Simulation summary

Calculations on tetrakis(dimethylamido)hafnium adsorbed on a full inhibitor layer of aniline (bound by aniline + OH* → C6H6N* + H2O; 4.2 per nm²) on amorphous HfO<sub>2</sub> film surface with an areal OH density of 6.7/nm² (10 Pa gas pressure, 1.19 nm² cell) with transition-state theory on r2SCAN+rVV10 (remark: not checked against measurements; one patch of a glass that a learned potential made; with estimated vibrations) yield a log10(equilibrium coverage) of the molecularly adsorbed species at 250 °C, as a fraction of sites and with reactions neglected of -9.2. With transition-state theory on optB88-vdW//r2SCAN+rVV10, we obtain for tricarbonyl(trimethylenemethane)ruthenium adsorbed on a full inhibitor layer of benzenethiol (bound by PhSH → C6H5S* + ½ H2; 5.4 per nm²) on clean Cu(111) (10 Pa gas pressure, 1.48 nm² cell) (remark: not checked against measurements; with estimated vibrations) a log10(equilibrium coverage) of the molecularly adsorbed species at 250 °C, as a fraction of sites and with reactions neglected of -9.2. Calculations on tricarbonyl(trimethylenemethane)ruthenium adsorbed on a full inhibitor layer of acetic acid (bound by AcOH + OH* → C2H3O2* + H2O; 5.6 per nm²), less one molecule per cell, on Cu<sub>2</sub>O(100) with 5.6 bridging OH/nm² (model of native copper oxide) (10 Pa gas pressure, 1.43 nm² cell) with transition-state theory on HSE06-D3(BJ)//r2SCAN+rVV10 (remark: not checked against measurements; with estimated vibrations) yield a log10(equilibrium coverage) of the molecularly adsorbed species at 250 °C, as a fraction of sites and with reactions neglected of -7.6. Calculations on (1,3-cyclohexadiene)(p-cymene)ruthenium adsorbed on a full inhibitor layer of bis(dimethylamino)dimethylsilane (bound by SiMe2(NMe2)2 + H* → SiC4H12N* + C2H7N; 0.7 per nm²) on methylated a-SiO<sub>2</sub> representing SiOCH, with surface densities of 2.8 nm⁻² for Si-CH<sub>3</sub> and 1.4 nm⁻² for OH (10 Pa gas pressure, 1.45 nm² cell) with transition-state theory on rev-vdW-DF2//r2SCAN+rVV10 (remark: not checked against measurements; one patch of a glass that a learned potential made; the slab may have a lower form; with estimated vibrations) yield a log10(equilibrium coverage) of the molecularly adsorbed species at 250 °C, as a fraction of sites and with reactions neglected of -8.5. With transition-state theory on rev-vdW-DF2//r2SCAN+rVV10, we obtain for (cyclopentadienyl)tris(dimethylamido)hafnium adsorbed on a full inhibitor layer of trimethoxy(phenyl)silane (bound by SiPh(OMe)3 → SiC9H13O3* + ½ H2; 1.3 per nm²), less one molecule per cell, on bare W(110) (1.48 nm² cell, gas at 10 Pa) (remark: not checked against measurements; with estimated vibrations) a log10(equilibrium coverage) of the molecularly adsorbed species at 250 °C, as a fraction of sites and with reactions neglected of -5.6. Calculations on pyridine adsorbed on a-MoO<sub>3</sub> with 4.1 OH/nm² (Mo native oxide model) (10 Pa gas pressure, 1.46 nm² cell) with transition-state theory on rev-vdW-DF2//r2SCAN+rVV10 (remark: not checked against measurements; one patch of a glass that a learned potential made) yield a log10(equilibrium coverage) of the molecularly adsorbed species at 250 °C, as a fraction of sites and with reactions neglected of -6.0. With transition-state theory on optB88-vdW//r2SCAN+rVV10, we obtain for MoCl5 adsorbed on NiAl (110), bare (10 Pa gas pressure, 0.92 nm² cell) (remark: not checked against measurements) a log10(equilibrium coverage) of the molecularly adsorbed species at 250 °C, as a fraction of sites and with reactions neglected of 0.0. Calculations on tetrakis(dimethylamido)hafnium adsorbed on (0001) surface of β-Si<sub>3</sub>N<sub>4</sub> with 6.0 OH and 6.0 NH groups per square nanometre (10 Pa gas pressure, 1.50 nm² cell) with transition-state theory on rev-vdW-DF2//r2SCAN+rVV10 (remark: not checked against measurements; the slab has a lower form) yield a log10(equilibrium coverage) of the molecularly adsorbed species at 250 °C, as a fraction of sites and with reactions neglected of -9.1. Calculations on dicarbonyl(methylcyclopentadienyl)(nitrosyl)molybdenum adsorbed on a full inhibitor layer of (dimethylamino)trimethylsilane (bound by SiMe3(NMe2) + H* → SiC3H9* + C2H7N; 2.7 per nm²), less one molecule per cell, on amorphous Al<sub>2</sub>O<sub>3</sub> film surface with an areal OH density of 7.2/nm² (10 Pa gas pressure, 1.11 nm² cell) with transition-state theory on ωB97M-V//r2SCAN+rVV10 (remark: not checked against measurements; one patch of a glass that a learned potential made; the slab has a lower form; with estimated vibrations) yield a log10(equilibrium coverage) of the molecularly adsorbed species at 250 °C, as a fraction of sites and with reactions neglected of -5.6. With transition-state theory on r2SCAN+rVV10, we obtain for 3-hexyne adsorbed on clean Mo(110) (10 Pa gas pressure, 1.12 nm² cell) a log10(equilibrium coverage) of the molecularly adsorbed species at 250 °C, as a fraction of sites and with reactions neglected of 0.0. With transition-state theory on r2SCAN+rVV10, we obtain for tetrakis(dimethylamido)titanium adsorbed on a full inhibitor layer of bis(dimethylamino)dimethylsilane (bound by SiMe2(NMe2)2 + H* → SiC4H12N* + C2H7N; 2.0 per nm²) on amorphous TiO<sub>2</sub> film surface with an areal OH density of 4.1/nm² (10 Pa gas pressure, 1.46 nm² cell) (remark: not checked against measurements; one patch of a glass that a learned potential made; with estimated vibrations) a log10(equilibrium coverage) of the molecularly adsorbed species at 250 °C, as a fraction of sites and with reactions neglected of -7.3. With transition-state theory on rev-vdW-DF2//r2SCAN+rVV10, we obtain for tetrakis(dimethylamido)hafnium adsorbed on a full inhibitor layer of trimethoxy(propyl)silane (bound by Si(nPr)(OMe)3 + H* → SiC5H13O2* + CH4O; 2.0 per nm²), less one molecule per cell, on amorphous WO<sub>3</sub> with 4.1 OH/nm² (model of the native oxide on W) (10 Pa gas pressure, 1.46 nm² cell) (remark: not checked against measurements; one patch of a glass that a learned potential made; with estimated vibrations) a log10(equilibrium coverage) of the molecularly adsorbed species at 250 °C, as a fraction of sites and with reactions neglected of -6.4. With transition-state theory on optB88-vdW//r2SCAN+rVV10, we obtain for tetrakis(dimethylamido)hafnium adsorbed on a full inhibitor layer of 1,3-dimethylimidazol-2-ylidene (bound by IMe → C5H7N2* + ½ H2; 3.8 per nm²), less one molecule per cell, on bare Ru(0001) (1.57 nm² cell, gas at 10 Pa) (remark: not checked against measurements; with estimated vibrations) a log10(equilibrium coverage) of the molecularly adsorbed species at 250 °C, as a fraction of sites and with reactions neglected of -4.4. With transition-state theory on optB88-vdW//r2SCAN+rVV10, we obtain for tricarbonyl(trimethylenemethane)ruthenium adsorbed on a full inhibitor layer of acetic acid (bound by AcOH + OH* → C2H3O2* + H2O; 3.9 per nm²) on amorphous Ta2O5 with 4.7 OH per nm² (1.27 nm² cell, gas at 10 Pa) (remark: not checked against measurements; one patch of a glass that a learned potential made; the slab has a lower form; with estimated vibrations) a log10(equilibrium coverage) of the molecularly adsorbed species at 250 °C, as a fraction of sites and with reactions neglected of -4.6. Calculations on MoO2Cl2 adsorbed on a full inhibitor layer of (dimethylamino)trimethylsilane (bound by SiMe3(NMe2) + H* → SiC3H9* + C2H7N; 3.4 per nm²), less one molecule per cell, on amorphous InGaZnO<sub>4</sub> film surface with an areal OH density of 6.9/nm² (10 Pa gas pressure, 1.16 nm² cell) with transition-state theory on optB88-vdW//r2SCAN+rVV10 (remark: not checked against measurements; one patch of a glass that a learned potential made; the slab has a lower form; with estimated vibrations) yield a log10(equilibrium coverage) of the molecularly adsorbed species at 400 °C, as a fraction of sites and with reactions neglected of -3.6. Calculations on tricarbonyl(trimethylenemethane)ruthenium adsorbed on a full inhibitor layer of bis(dimethylamino)dimethylsilane (bound by SiMe2(NMe2)2 + H* → SiC4H12N* + C2H7N; 2.3 per nm²), less one molecule per cell, on hydroxylated m-ZrO<sub>2</sub>(-111) slab carrying 4.5 bridging OH per nm² (10 Pa gas pressure, 1.33 nm² cell) with transition-state theory on optB88-vdW//r2SCAN+rVV10 (remark: not checked against measurements; with estimated vibrations) yield a log10(equilibrium coverage) of the molecularly adsorbed species at 250 °C, as a fraction of sites and with reactions neglected of -2.7.